DFT (r2SCAN) gives Rb2PdC2 (P-3m1) a shortest C–C distance of 1.26 angstrom, a first-neighbor distance r(Pd–C) of 2.00 angstrom and a first-neighbor distance r(Rb–C) of 3.15 angstrom.

hybrid DFT (HSE06) predicts that hexagonal C4H12Cl4FeP (P6_3mc) has a computed E_g (direct) of 3.89 eV.

DFT (r2SCAN) gives trigonal RbRuTeO6 (P312) an effective mass of conduction electrons within the a–b plane of 1.9 mₑ and an electron effective mass along [001] of 48 mₑ.

DFT (r2SCAN) gives Ba2W2N5 (C2/m) an average volume of barium atoms by Bader partitioning of 24.8 Å^3, an average volume of tungsten atoms by Bader partitioning of 11.7 Å^3 and an average volume of nitrogen atoms by Bader partitioning of 15.7 Å^3.

r2SCAN+rVV10 gives triclinic C4H2ClF6N3O (P-1) a formation energy per atom of -0.86 eV/atom.

DFT (r2SCAN) predicts that LaIr5P2 (Immm) has an interband contribution to ε_2 at 0.5 eV of 41, an interband contribution to ε_2 at 0.75 eV of 21, an interband contribution to ε_2 at 1 eV of 20, an interband contribution to ε_2 at 1.25 eV of 23, an interband contribution to ε_2 at 1.5 eV of 24 and an interband contribution to ε_2 at 2 eV of 29.

DFT (r2SCAN) predicts that tetragonal ScGaGe2 (P4/mmm) has a formation energy per atom of -0.34 eV/atom.

DFT (r2SCAN) predicts that triclinic Ag2InAsS4 (P1) has a C44 of 18.9 GPa, a C55 of 14.9 GPa, a C66 of 14.5 GPa, a C14 of -1.8 GPa, a C15 of -0.3 GPa and a C16 of 3.2 GPa.

r2SCAN+rVV10 predicts that triclinic C14H34CuN4O18S2 (P-1) has an energy above the ground-state hull of 115 meV atom⁻¹, an E_coh per atom of 4.37 eV/atom and a mass per unit volume of 1.76 g/cm^3.

DFT (r2SCAN) gives tetragonal V5RhPt4 (P4/mmm) an electric field gradient V_zz at Rh of 4.46 ×10²¹ V/m² and an EFG asymmetry parameter η at the Rh site of 0.00.

r2SCAN+rVV10 gives triclinic C7H5BrClNO2 (P1) a formation energy per atom of -0.22 eV/atom.

DFT (r2SCAN) gives KNa2ZrF8 (P2/m) a V/N of 15.5 A^3/atom.

r2SCAN+rVV10 gives orthorhombic Ba2CrS4 (Pnma) a C11 of 81.1 GPa, a C12 of 32.4 GPa, a C13 of 32.8 GPa, a C22 of 73.8 GPa, a C23 of 19.4 GPa and a C33 of 58.7 GPa.

DFT (r2SCAN) predicts that CoPd2Pt8 (C2/m) has an orbital-resolved DOS at E_F for Co 3d (eV⁻¹ per Co atom) of 0.88, an orbital-resolved DOS at E_F for Pd 4d (eV⁻¹ per Pd atom) of 1.10 and an orbital-resolved DOS at E_F for Pt 5d (eV⁻¹ per Pt atom) of 1.21.

DFT (r2SCAN) predicts that MgRhAl11 (C2/m) has an interband contribution to ε_2 at 0.5 eV of 204, an interband contribution to ε_2 at 0.75 eV of 122, an interband contribution to ε_2 at 1 eV of 84, an interband contribution to ε_2 at 1.25 eV of 57, an interband contribution to ε_2 at 1.5 eV of 43 and an interband contribution to ε_2 at 2 eV of 31.

r2SCAN+U gives monoclinic Li2Mn3RhO8 (C2/m) an electron effective mass of 0.91 mₑ.